First-principles data

[scalar-relativistic ωB97M-V] single gas-phase pair of neutral Al and K atoms, lowest-energy state found, zero impact parameter, as a function of c.m. collision energy (remark: not checked against measurements): distance of closest approach at 1000 eV = 0.4237 Å, distance of closest approach at 3000 eV = 0.2594 Å
[r2SCAN+rVV10] ethanol adsorbed on clean Al(111), non-dissociative adsorption, θ = 0.91 nm⁻²: surface distortion energy = 0.08 eV, adsorbate preparation energy = 0.05 eV, interaction energy of adsorbate and substrate frozen in their adsorbed geometries = -0.75 eV, nonlocal dispersion contribution to the adsorption energy = -0.20 eV
[ωB97M-V/SMD//B3LYP-D4 with 12 explicit outer waters] [TiF3(H2O)3] in water, octahedral structure, 2S + 1 = 2: sum of IAO charges on the outer-shell water molecules = 0.16 e
[RPBE//r2SCAN+rVV10] β-Si3N4 (0001) slab with 6.0 surface NH2 and 6.0 surface NH per square nanometer, etch step (*N)2(*NH)Si(CF3) + H2O(g) → (*N)2Si(CF3)(OH) + *NH2 (H2O breaking the Si-N back bond (to *NH)), lateral cell area of 1.50 nm² (remark: not checked against measurements): adsorption energy E_ads prior to reaction, with negative values for exothermic adsorption = -0.02 eV, reaction energy with the separated reactants as the zero of energy = 2.24 eV